r²SCAN run on CsICl6 [R-3m, #166] finished: hole mass (harmonic mean over directions) = 1.025 m_e
HSE run on CsNaGeF6 [C2] finished: median energy of the optical transitions = 16.48 eV
DFT-LDA run on Cr2FeSe4 [C2/m, #12], (110) surface plane, 13.6 Å thin film finished: net moment = 1.0 μB per atom
PET-OMat-S (machine-learned potential) run on HfPbO3 [R-3, #148], (11-20) surface plane, 11.3 Å thin film finished: surface energy = 0.7 J/m²
HSE run on GaAsO4 [C222_1, #20], (110) surface plane, 5.0 Å thin film finished: electron affinity = 4.0 eV
GGA-PBEsol run on 1T-TiTe2 [P-3m1], Co substituting for Ti, 1 in 9 finished: density of states within about 0.4 eV of the Fermi level = 0.563 states/eV per atom
HSE run on InSc6YN8 [P4/mmm, #123], neutral Sc monovacancy (VSc) (site 3 of 3), 32-atom supercell finished: calculated gap between filled and empty levels = 0.000 eV, largest spin moment on one atom = 0.302 μB
HSE06+D3 run on NO3Br [P212121], S substituting for O (site 2 of 3), 8.33% S finished: calculated widest gap near the Fermi level = 3.595 eV, calculated gap between filled and empty levels = 3.595 eV
r²SCAN run on Ni2Zr3Ge4 [C2/m], (010) surface, 4.0 Å film finished: surface energy = 1.5 J/m²
HSE run on CrMo2WN4 [P-6m2, #187], (11-20) surface plane, 5.6 Å thin film finished: work function = 4.5 eV
GGA-PBEsol run on AlPt2Mg [P4/mmm, #123] finished: density of states within about 0.2 eV of the Fermi level = 0.257 states/eV per atom, mean Fermi velocity = 7.547 10⁵ m/s, shear modulus (Hill average) = 68.12 GPa, Young's modulus (Hill average) = 178.7 GPa, elastic constant C11 = 248.6 GPa, elastic constant C12 = 96.07 GPa
DFT-LDA run on NiVGe [P2_1/m, #11], (001) surface plane, 20.1 Å thin film finished: work function = 4.3 eV
HISS run on InGeS3 [P-31m, #162], sheet, layer count 2 finished: ionization potential = 7.2 eV
PET-OMat-S (machine-learned potential) run on Bi3Zr4Y4Sb [Amm2, #38] finished: transverse speed of sound in a polycrystal = 2.137 km/s, elastic Debye temperature = 238.7 K
HISS run on FeCo5Ga6 [Immm], (001) surface, 18.1 Å film finished: density of states within about 0.2 eV of the Fermi level = 0.188 states/eV per atom
r²SCAN run on inverse perovskite InSc3N, Lu-on-In substitution (LuIn), x_Lu = 25% finished: lattice constant a = 4.516 Å, mean distance from the doped site to its 12 nearest neighbours = 3.190 Å, change in volume per atom = 3.603 %